Computed values

Within r2SCAN+rVV10, iPrNH2 adsorbed on bare Cu(111) (coverage 1.14 per nm², intact) is found to have a minimum N-Cu distance between adsorbate N and surface Cu of 2.08 Å and a largest change in C-N bond length on adsorption of 0.023 Å.